formula  space group  case  observed  functional  result
scheelite-type lutetium lithium fluoride  -  -  density 6.19 g/cm³ (scheelite, single crystal)  DFT (r2SCAN)  mass per unit volume 6.24 g cm⁻³; energy relative to competing phases -23 meV per atom; E<sub>coh</sub> 5.58 eV/atom
Mg<sub>4</sub>Pd<sub>7</sub>As<sub>6</sub>  Im-3m  -  -  DFT (r2SCAN)  mass per unit volume 7.53 g cm⁻³; energy relative to competing phases 15 meV per atom; E<sub>coh</sub> 3.65 eV/atom; N(E<sub>F</sub>) 0.47 per eV per atom
LiMnO(SO<sub>4</sub>)  Cc  -  -  DFT (r2SCAN)  mass per unit volume 3.27 g cm⁻³; energy relative to competing phases 63 meV per atom; E<sub>coh</sub> 4.60 eV/atom
Mo<sub>2</sub>Ni<sub>3</sub>Si  R-3m  -  -  DFT (r2SCAN)  mass per unit volume 9.12 g cm⁻³; energy relative to competing phases -60 meV per atom; E<sub>coh</sub> 5.33 eV/atom; N(E<sub>F</sub>) 0.64 per eV per atom
LiBa<sub>2</sub>AlSn<sub>2</sub>  P-4m2  -  -  DFT-PBE  mass per unit volume 4.81 g cm⁻³; E<sub>coh</sub> 3.08 eV/atom; N(E<sub>F</sub>) 0.13 per eV per atom
TmMg5Tl3  Fmm2  -  -  DFT (r2SCAN)  mass per unit volume 6.97 g cm⁻³; energy relative to competing phases 68 meV per atom; N(E<sub>F</sub>) 0.45 per eV per atom
manganese(II) carbodiimide (MnCN<sub>2</sub>)  P6<sub>3</sub>/mmc  -  -  DFT (r2SCAN)  mass per unit volume 3.48 g cm⁻³; energy relative to competing phases -12 meV per atom; E<sub>coh</sub> 5.41 eV/atom
Sr<sub>3</sub>PtI<sub>4</sub>  P6<sub>3</sub>/m  -  -  r2SCAN+rVV10  mass per unit volume 5.70 g cm⁻³; energy relative to competing phases 66 meV per atom; E<sub>coh</sub> 3.82 eV/atom
KBiTi<sub>2</sub>O<sub>6</sub>  I4mm  -  K0.5Bi0.5TiO3 (alloy, tetragonal, P4mm): density 5.77 g/cm³ (ceramic, 298 K, X-ray density, powder XRD Rietveld)  r2SCAN+rVV10  mass per unit volume 5.82 g cm⁻³; energy relative to competing phases 2 meV per atom; E<sub>coh</sub> 5.76 eV/atom
SrYCuCoO5  P4mm  -  -  r2SCAN+rVV10  mass per unit volume 5.84 g cm⁻³; energy relative to competing phases 30 meV per atom; E<sub>coh</sub> 5.64 eV/atom
La<sub>2</sub>Cu<sub>17</sub>  R-3m  -  -  DFT (r2SCAN)  mass per unit volume 8.46 g cm⁻³; energy relative to competing phases 16 meV per atom; E<sub>coh</sub> 3.98 eV/atom; N(E<sub>F</sub>) 0.50 per eV per atom
Ti<sub>5</sub>Sn<sub>2</sub>S<sub>12</sub>  C2/m  -  -  DFT (r2SCAN)  mass per unit volume 3.27 g cm⁻³; energy relative to competing phases 23 meV per atom; E<sub>coh</sub> 4.70 eV/atom
Rb<sub>2</sub>CuP  Cmcm  -  -  r2SCAN+rVV10  mass per unit volume 3.88 g cm⁻³; energy relative to competing phases -29 meV per atom; E<sub>coh</sub> 2.73 eV/atom
Fe<sub>3</sub>CrO<sub>6</sub>  Cm  -  -  DFT (r2SCAN)  mass per unit volume 4.86 g cm⁻³; energy relative to competing phases 40 meV per atom; E<sub>coh</sub> 5.29 eV/atom
MnCl2F  C2/c  -  -  r2SCAN+U+rVV10  mass per unit volume 3.06 g cm⁻³; energy relative to competing phases 18 meV per atom
RbFe2F6  Imm2  -  -  r2SCAN+U  mass per unit volume 3.93 g cm⁻³
NbRh  P4/mmm  -  -  DFT-PBE  mass per unit volume 10.24 g cm⁻³; energy relative to competing phases -15 meV per atom; E<sub>coh</sub> 6.78 eV/atom; N(E<sub>F</sub>) 0.85 per eV per atom
bismuth orthoarsenate (BiAsO<sub>4</sub>)  P3<sub>1</sub>21  -  BiAsO4 (rooseveltite, monazite type, P21/c): density 6.86 g/cm³  DFT-PBE  mass per unit volume 5.51 g cm⁻³; E<sub>coh</sub> 4.29 eV/atom
Nb<sub>3</sub>AuH<sub>2</sub>  Ama2  -  -  DFT (r2SCAN)  mass per unit volume 10.35 g cm⁻³; E<sub>coh</sub> 4.76 eV/atom; N(E<sub>F</sub>) 0.84 per eV per atom
half-Heusler LiInSn  F-43m  -  -  DFT (r2SCAN)  mass per unit volume 5.26 g cm⁻³; energy relative to competing phases -43 meV per atom; E<sub>coh</sub> 2.71 eV/atom; N(E<sub>F</sub>) 0.02 per eV per atom
Ir<sub>2</sub>WGa  Pmmn  without spin polarization  -  DFT (r2SCAN)  mass per unit volume 18.15 g cm⁻³; E<sub>coh</sub> 6.45 eV/atom; N(E<sub>F</sub>) 0.79 per eV per atom
orthorhombic BiSbSe<sub>3</sub>  Pnma  -  -  r2SCAN+D4  mass per unit volume 6.60 g cm⁻³; energy relative to competing phases 10 meV per atom
KNiO<sub>2</sub>  I-42d  -  -  DFT (r2SCAN)  mass per unit volume 3.66 g cm⁻³; E<sub>coh</sub> 4.07 eV/atom
rutile-type iron difluoride  -  -  density 4.28 g/cm³ (rutile), cohesive energy 4.29 eV per atom (heats of formation)  DFT-PBE  mass per unit volume 4.16 g cm⁻³; energy relative to competing phases 47 meV per atom; E<sub>coh</sub> 4.32 eV/atom